We ran RPBE on Cd diffusion within the Σ5 symmetric tilt grain boundary with (310) boundary plane and [001] tilt axis in fcc Cu (remark: the same calculation in r2SCAN missed its lab check; may depend on the cell's width) and found that its migration barrier of the pair of substitutional Cd and a vacancy on Cu sites (along [001]) is 1.22 eV and its migration barrier of the Cd interstitial or interstitialcy (along [001]) is 1.23 eV.